Computed values

oxygen vacancy complexed with hydrogen in the vicinity of the interface of amorphous Al2O3 with bixbyite-type In2O3(001), 7.3 Å deep in bixbyite-phase In2O3, relative to interface 1 / HISS (remark: one site in one model; shallow levels aren't counted; the passivant doesn't stay bonded at the defect; its depth differs with its charge) / net charge of the most stable defect state at E_F − E_V = 0 in bixbyite In2O3: 3 e / most stable charge state for E_F at the bixbyite In2O3 CBM: 1 e